Computed values

formula; symmetry; functional; result; expt.
CdEuGeS4; Ama2, #40; revPBE+D3; local spin moment on Eu 6.74 Bohr magnetons; -
Ga2EuSe4; Fddd, #70; LDA; local spin moment on Eu 6.78 Bohr magnetons; -
skutterudite Os4EuSb12; -; revPBE; "local spin moment on Eu 6.82 Bohr magnetons; local spin moment on Os 0.08 Bohr magnetons"; -
BaEu2ZnO5; Pnma; r2SCAN0; local spin moment on Eu 5.92 Bohr magnetons; -
K2EuSiSe5; P21/c; vdW-DF3-opt2; local spin moment on Eu 6.74 Bohr magnetons; -
rock-salt EuSe; Fm-3m; r2SCANh; local spin moment on Eu 6.90 Bohr magnetons; ordered moment 6.96 μB (NaCl type, for Eu, extrapolated to 0 K)
EuSe2; I4/mcm; LDA; local spin moment on Eu 6.64 Bohr magnetons; -
Fe5Eu3O12; Ia-3d, #230; B3LYP; "local spin moment on Eu 5.93 Bohr magnetons; local spin moment on Fe 3.96 Bohr magnetons"; -
scheelite-type WEuO4; -; PBE0; "local spin moment on Eu 6.81 Bohr magnetons; local spin moment on W 0.01 Bohr magnetons"; -
EuLi2GeS4; I-42m, #121; r2SCAN; local spin moment on Eu 6.82 Bohr magnetons; -
tetragonal VEuO4; I4_1/amd, #141; PBE+U; local spin moment on Eu 6.01 Bohr magnetons; -
Eu3S4; I-43d; PBE; local spin moment on Eu 6.43 Bohr magnetons; -
W3Eu2O12; C2/c, #15; r2SCAN+D4; local spin moment on Eu 5.95 Bohr magnetons; -
EuCdGeSe4; Ama2; revPBE+D3; local spin moment on Eu 6.76 Bohr magnetons; -
ZnEu2Ge2OS6; P-42_1m, #113; rVV10; local spin moment on Eu 6.65 Bohr magnetons; -
EuKPSe4; P2_1/m, #11; r2SCANh; local spin moment on Eu 6.92 Bohr magnetons; -